DFT results

Na2TlNbO4 (I-42m, no. 121), (001) plane strained biaxially by -3% | DFT (PBEsol) | calculated band gap: 3.2 eV
SnBeSeTe (P63mc, no. 186) | DFT-LDA | calculated band gap: 0.3 eV
HfTa (Fd-3m), on the lattice of HfW | HSE06 hybrid DFT | calculated band gap: 0.0 eV
Mg3In2O6 (R3m, no. 160) | WC | calculated band gap: 1.5 eV